Simulation summary

Mo(CH2CHCH2)4* + H* → Mo(CH2CHCH2)3* + CH3CHCH2* on Mo(110); r²SCAN+rVV10//rev-vdW-DF2 (remark: the same calculation in rev-vdW-DF2 missed its lab check; a lower path, on which other bonds change too, may exist; only an estimate, as no saddle converged; further bonds break past the saddle); E_a relative to separately adsorbed reactants: 1.67 eV
the reaction RhF2* + H* → RhF* + HF* on Rh(111); optB88-vdW//rev-vdW-DF2 (remark: the same calculation in rev-vdW-DF2 missed its lab check; the saddle is only one stage's, and another may be higher; DFT didn't follow the whole path); E_a relative to separately adsorbed reactants: 0.92 eV
reaction TiCpCl2* + Al(CH3)2Cl2* → Ti(CH3)CpCl2* + Al(CH3)Cl2* on Al-terminated Al3Ti(110); rev-vdW-DF2 (remark: this method missed its lab check; only an estimate, as no saddle converged; further bonds break past the saddle); E_a relative to separately adsorbed reactants: 1.85 eV
surface reaction Rh(CH3)Cl2* + H* ⟶ RhCl2* + CH4* on the Al/Rh-terminated RhAl(110) slab; RPBE//rev-vdW-DF2; E_a relative to separately adsorbed reactants: 0.76 eV
reaction SiCH3* + H* → CH4* + Si* on Co(0001); optB88-vdW//rev-vdW-DF2 (remark: the same calculation in rev-vdW-DF2 missed its lab check); E_a relative to separately adsorbed reactants: 2.22 eV
elementary step cyclo[C(CHCH2)CHCHCHCHCH]* + O* -> cyclo[C(CHCH)CHCHCHCHCH]* + OH* on the Ru(10-15) surface; optB88-vdW//rev-vdW-DF2 (remark: the same calculation in rev-vdW-DF2 missed its lab check); E_a relative to separately adsorbed reactants: 1.69 eV
surface reaction MoOCl4_ads + H_ads → MoOCl3_ads + HCl_ads on Si-terminated tetragonal MoSi2(112); r²SCAN+rVV10//rev-vdW-DF2 (remark: the same calculation in rev-vdW-DF2 missed its lab check; the surface itself rearranges; further bonds break past the saddle); E_a relative to separately adsorbed reactants: 2.22 eV
MeC(NMe)2* + NH3* → MeC(NMe)(NHMe)* + NH2* on Ni(111), HMe-amd: N,N'-dimethylacetamidine, Me-amd: N,N'-dimethylacetamidinate; r²SCAN+rVV10//rev-vdW-DF2 (remark: the same calculation in rev-vdW-DF2 missed its lab check); E_a relative to separately adsorbed reactants: 0.98 eV
NH3(a) + I(a) → NH2(a) + HI(a) on Al3Ta(110) (Al-terminated); optB88-vdW//rev-vdW-DF2 (remark: the same calculation in rev-vdW-DF2 missed its lab check; a lower minimum lies just before the saddle); E_a relative to separately adsorbed reactants: 1.41 eV
the reaction AlH(CH3)2Br* + TiBr3* → Ti(CH3)Br3* + AlH(CH3)Br* on Al-terminated γ-TiAl(110); optB88-vdW//rev-vdW-DF2 (remark: the same calculation in rev-vdW-DF2 missed its lab check; a bond is so stretched that an adsorbate may be little more than its pieces; the path may rise further; the barrier may be far too high, as the path may not begin at the reactant's lowest pose; only an estimate, as no saddle converged); E_a relative to separately adsorbed reactants: 0.38 eV
elementary step TaBr5* + SiH3* → TaBr4* + SiH3Br* on Si-terminated TaSi2(10-12); rev-vdW-DF2 (remark: this method missed its lab check; a lower path, on which other bonds change too, may exist; the barrier may be far too high, as the path may not begin at the reactant's lowest pose; only an estimate, as no saddle converged); E_a relative to separately adsorbed reactants: 1.54 eV
the reaction Co(tmeda)Cl* + Al(CH3)2Cl2* → Co(tmeda)(CH3)Cl* + Al(CH3)Cl2* on Al/Co-terminated CoAl(110), tmeda: tetramethylethylenediamine; rev-vdW-DF2 (remark: this method missed its lab check; a bond is so stretched that an adsorbate may be little more than its pieces; a pose with a barely broken bond is lower; the barrier may be far too high, as the path may not begin at the reactant's lowest pose; only an estimate, as no saddle converged); E_a relative to separately adsorbed reactants: 2.84 eV
CH3C* + O* → CH2C* + OH* on Ir(111); optB88-vdW//rev-vdW-DF2 (remark: the same calculation in rev-vdW-DF2 missed its lab check); E_a relative to separately adsorbed reactants: 1.73 eV
the reaction NbI5* + H* → NbI4* + HI* on Si-terminated NbSi2(10-12); rev-vdW-DF2 (remark: this method missed its lab check; further bonds break past the saddle); E_a relative to separately adsorbed reactants: 1.39 eV
the reaction H2O* + O* → 2 OH* on Ni/Si-terminated NiSi(111); rev-vdW-DF2 (remark: this method missed its lab check; a lower minimum lies just before the saddle; the top lies below the separated reactants or products); E_a relative to separately adsorbed reactants: -0.25 eV
reaction TaCl* + H* → Ta* + HCl* on N-terminated ε-TaN(10-11); rev-vdW-DF2 (remark: this method missed its lab check; freeing the products takes more than this barrier; only an estimate, as no saddle converged; a reactant or product has no intact minimum); E_a relative to separately adsorbed reactants: 3.62 eV
reaction Ni(CH3CH(CH2)CH3)Cl* + H* → NiCl* + CH3CH(CH3)CH3* on Al/Ni-terminated NiAl(110); r²SCAN+rVV10//rev-vdW-DF2 (remark: the same calculation in rev-vdW-DF2 missed its lab check); E_a relative to separately adsorbed reactants: 0.45 eV
reaction Mo((CH3)3CN)2(N(CH3)2)N* + H* → Mo((CH3)3CN)2N* + HN(CH3)2* on Mo/N-terminated β-Mo2N(001); r²SCAN+rVV10//rev-vdW-DF2 (remark: the same calculation in rev-vdW-DF2 missed its lab check; the program warned about an electronic state); E_a relative to separately adsorbed reactants: 1.62 eV
the reaction cyclo[CH(O)CH2CH2CHCHCH]* + O* → cyclo[CCHCH(O)CH2CH2CH]* + OH* on W(110); r²SCAN+rVV10//rev-vdW-DF2 (remark: the same calculation in rev-vdW-DF2 missed its lab check); E_a relative to separately adsorbed reactants: 1.62 eV
elementary step Al(CH3)3* + RuCl4* → Al(CH3)3Cl* + RuCl3* on Al-terminated RuAl(100); r²SCAN+rVV10//rev-vdW-DF2 (remark: the same calculation in rev-vdW-DF2 missed its lab check; close to its periodic image, so may depend on the cell's size; further bonds break past the saddle); E_a relative to separately adsorbed reactants: 0.53 eV
surface reaction WCl6_ads + H_ads → WCl5_ads + HCl_ads on Si-terminated tetragonal WSi2(112); r²SCAN+rVV10//rev-vdW-DF2 (remark: the same calculation in rev-vdW-DF2 missed its lab check; only an estimate, as no saddle converged); E_a relative to separately adsorbed reactants: 1.33 eV
formation of RuF4* and SiCl3F* from RuF5* and SiCl3* on the Ru/Si-terminated (110) facet of CsCl-structured RuSi; rev-vdW-DF2 (remark: this method missed its lab check; only an estimate, as no saddle converged; further bonds break past the saddle); E_a relative to separately adsorbed reactants: 0.94 eV